gaseous ScCp2 was studied in ωB97X-D3(BJ), where its dipole moment equals 0.02 D.

Within ωB97M-V without VV10//ωB97X-D3(BJ), gaseous Cu(acac)(thf) (name: (acetylacetonato)(tetrahydrofuran)copper) is found to have a dipole moment of 4.42 D.

Within ωB97X-D3(BJ), gaseous TaH2Cl3 is found to have a dipole moment of 0.38 D.

gaseous Mo(SiH3O)(acac)2(OH) (acac: acetylacetonate) was studied in ωB97X-D3(BJ), where its dipole moment equals 4.51 D.

gaseous LaCl3(PMe3) (name: trichloro(trimethylphosphine)lanthanum) was studied in ωB97M-V without VV10//ωB97X-D3(BJ), where its dipole moment equals 2.26 D.

gaseous Lu(C9H19N2)(C5Me5)2 (C9H19N2 has SMILES CCC(=NC(C)C)[N-]C(C)C) (from the crystal with space group P21/c, 4 formula units per primitive cell, hypothetical packing copied from the Y analogue) was studied in rev-vdW-DF2, where its dipole moment equals 1.76 D, its mean Lu-N bond length equals 2.295 Å and its mean Lu-C bond length equals 2.636 Å.

Within ωB97X-D3(BJ), gaseous Cu(SiH3)2(acac) (acac: acetylacetonate) is found to have a dipole moment of 1.31 D.

Within ωB97X-D3(BJ), gaseous In(NH2)2Cl is found to have a dipole moment of 3.51 D.

gaseous SiHI2SiCl3 was studied in ωB97X-D3(BJ), where its dipole moment equals 0.84 D.

Within ωB97X-D3(BJ), gaseous SiF2(CH2CH3)2 is found to have a dipole moment of 2.47 D.

gaseous Cu(hfac)2 (name: bis(hexafluoroacetylacetonato)copper) was studied in ωB97M-V without VV10//ωB97X-D3(BJ), where its dipole moment equals 0.00 D.

gaseous V(OH)Cl3I was studied in ωB97X-D3(BJ), where its dipole moment equals 2.08 D.

Within ωB97X-D3(BJ), gaseous Ru(CH2CHCH2)(HCOO)(cod) (cod: 1,5-cyclooctadiene) is found to have a dipole moment of 1.90 D.

gaseous Co(SiCl3)(acac) (acac: acetylacetonate) was studied in ωB97X-D3(BJ), where its dipole moment equals 7.72 D.

gaseous Ir(SiH2Cl)(acac)Cl (acac: acetylacetonate) was studied in ωB97X-D3(BJ) (remark: a species has a lower, rearranged form), where its dipole moment equals 6.45 D.

gaseous GaH2(C2H5) was studied in ωB97X-D3(BJ), where its dipole moment equals 0.78 D.

gaseous Ni(EtCp)Cl was studied in ωB97X-D3(BJ), where its dipole moment equals 4.10 D.

gaseous CuH(acac)(OH) (acac: acetylacetonate) was studied in ωB97X-D3(BJ) (remark: a species has a lower, rearranged form), where its dipole moment equals 3.07 D.

Within rev-vdW-DF2, gaseous C18H54AsN3Si6 (SMILES C[Si](C)(C)N([As](N([Si](C)(C)C)[Si](C)(C)C)N([Si](C)(C)C)[Si](C)(C)C)[Si](C)(C)C) (from the crystal with space group P21/c, 4 formula units per primitive cell, an ordered model of a disordered crystal) is found to have a dipole moment of 0.64 D, a mean As-N bond length of 1.934 Å, a mean Si-N bond length of 1.774 Å and a mean Si-C bond length of 1.887 Å.

Within ωB97X-D3(BJ), gaseous Cu(P(CH3)3)(CH3O) is found to have a dipole moment of 8.01 D.

Within ωB97M-V without VV10//ωB97X-D3(BJ), gaseous PdF(acac) (name: (acetylacetonato)fluoropalladium) is found to have a dipole moment of 6.29 D.

gaseous CH3GeH2Si(CH3)2N(CH3)CH3 was studied in ωB97X-D3(BJ), where its dipole moment equals 1.20 D.

gaseous Ti(OMe)4(OMe2) (name: (dimethyl ether)tetramethoxotitanium) was studied in ωB97M-V without VV10//ωB97X-D3(BJ), where its dipole moment equals 1.36 D.

gaseous Hf(C6H6NO)2(OiPr)2 (C6H6NO has SMILES Cc1cccc([O-])n1) (from the crystal with space group P21/c, 8 formula units per primitive cell, hypothetical packing copied from the Ti analogue) was studied in rev-vdW-DF2, where its dipole moment equals 3.14 D, its mean Hf-O bond length equals 2.021 Å and its mean Hf-N bond length equals 2.347 Å.